## tetragonal Ag<sub>2</sub>ScBSe<sub>4</sub> in I-4, No. 82
GGA-PBEsol results
E<sub>form</sub>: -0.5 eV atom⁻¹